Simulation summary

## Rb2Mn2O3F2 (space group C2/m)
PBE+U results
formation energy per atom: -2.22 eV atom⁻¹

## PbBi2S2Te2 (space group R3m, no. 160)
DFT-LDA results
formation energy per atom: -0.16 eV atom⁻¹

## Ni4HCl (space group P2/m, no. 10)
PET-OMat-S (machine-learned potential) results
formation energy per atom: 0.16 eV atom⁻¹

## NbVS4 (space group P-6m2, no. 187)
DFT-LDA results
formation energy per atom: -1.24 eV atom⁻¹

## cubic LaTiO3 (space group Pm-3m, no. 221)
DFT (PBEsol) results
formation energy per atom: -3.33 eV atom⁻¹

## MgLaScO4 (space group I4mm, no. 107)
DFT (PBEsol) results
formation energy per atom: -3.07 eV atom⁻¹

## Na2NbBiO6 (space group R-3, no. 148)
DFT (PBEsol) results
formation energy per atom: -1.82 eV atom⁻¹

## BaScO2I (space group Cmcm)
DFT (PBEsol) results
formation energy per atom: -2.84 eV atom⁻¹